r2SCAN on HSE06 geometries run on HfZrO₄ [Pc], carbon–titanium defect pair (C_O–Ti_Hf), spin-1/2 center of approximate C1 symmetry in the -1 charge state, on the O site bonded to 2 Hf and 1 Zr (mean bond length 2.11 Å), polar o-phase, Hf and Zr ordered on alternate (001) planes (remark: this charge is never the stable one) finished: spin population summed over all C atoms = 0.67 electrons, spin population summed over all Hf atoms = 0.01 electrons, spin population summed over all O atoms = 0.21 electrons, spin population summed over all Ti atoms = 0.09 electrons, spin population summed over all Zr atoms = 0.02 electrons